DFT results

With SevenNet-0 (machine-learned potential), we obtain for InGa2AlS6 (space group Cm) (remark: doubtful: it relaxed to a cell whose proportions differ from the given one's by over 8%; without LO-TO splitting) a maximum zone-center phonon frequency (no LO-TO splitting) of 443 cm-1.
With PET-OMat-S (machine-learned potential), we obtain for GeC (germanium carbide) (space group R-3m) (on the lattice of SiC) an elastic modulus C44 of 123.7 GPa.
Calculations on In2PAs (space group Pm) with PBE (remark: doubtful: the gap is so narrow that the bands may be crossed or inverted) yield a theoretical smallest valence-to-conduction band gap at the same k-point of 0.115 eV.
With PET-OMat-S+D3(BJ) (machine-learned potential), we obtain for Ta₂O₅ (tantala) (space group Pmm2) (+3.6% biaxial strain in the (001) plane) a strain energy of 39.31 meV per atom and an average in-plane normal stress (+ tensile, − compressive) of 13.65 GPa.
Calculations on ordered W₀.₅Mo₀.₅Te₂ (space group P-6m2) with WC (remark: doubtful) yield a directional harmonic mean hole mass ⟨1/mh*⟩⁻¹ of 0.536 m₀.
With rSCAN, we obtain for NaPSeTe (space group P3m1) a theoretical smallest valence-to-conduction band gap at the same k-point of 0.263 eV.
With SevenNet-0 (machine-learned potential), we obtain for Sr₂PbTiO₆ (space group P4mm) (remark: doubtful: it relaxed to a cell whose proportions differ from the given one's by over 8%) an E_f of -2.42 eV atom⁻¹.
Calculations on In3GaAl2Sb6 (space group Cm) (-0.8% biaxial strain in the (100) plane) with PET-OMAD-S+D3(BJ) (machine-learned potential) yield a strain energy of 1.142 meV per atom and an average in-plane normal stress (+ tensile, − compressive) of -0.763 GPa.